Q: What does scalar-relativistic r2SCAN give for an isolated pair of neutral F and Cs atoms (lowest electronic state found, the interaction energy over the bare nuclei's repulsion) (remark: not checked against measurements)?
A: The V(r)/[Z₁Z₂e²/(4πε₀r)] at a separation of 0.5 Å is 0.0672, the V(r)/[Z₁Z₂e²/(4πε₀r)] at a separation of 0.6 Å is 0.0465, the V(r)/[Z₁Z₂e²/(4πε₀r)] at a separation of 0.7 Å is 0.0335, the V(r)/[Z₁Z₂e²/(4πε₀r)] at a separation of 0.8 Å is 0.0238, the V(r)/[Z₁Z₂e²/(4πε₀r)] at a separation of 0.9 Å is 0.0163 and the V(r)/[Z₁Z₂e²/(4πε₀r)] at a separation of 1 Å is 0.0108.